DFT results

| Crystal | Case | Method | Remark | log rate (base 10, s⁻¹ per free site) with the gas at 1 Torr as the initial state, at 400 °C | log rate (base 10, s⁻¹ per free site) with the gas at 1 Torr as the initial state, at 600 °C | log rate (base 10, s⁻¹ per free site) with the gas at 1 Torr as the initial state, at 800 °C | log rate (base 10, s⁻¹ per free site) with the gas at 1 Torr as the initial state, at 1000 °C | log10 k_ads→TS (k in s⁻¹) at 400 °C | log10 k_ads→TS (k in s⁻¹) at 600 °C |
|---|---|---|---|---|---|---|---|---|---|
| clean Si(001)-(2×1) surface | reaction GeH3CH3(g) → GeH2CH3* + H* (dissociative adsorption) at neighbouring atoms of two dimers in one row (bare Si and bare Si), 2.36 nm² supercell | transition-state theory on rev-vdW-DF2//r2SCAN+rVV10 | r2SCAN+rVV10 missed its lab check on barriers | 3.5 | 3.2 | 3.1 | 3.0 | 10.0 | 10.6 |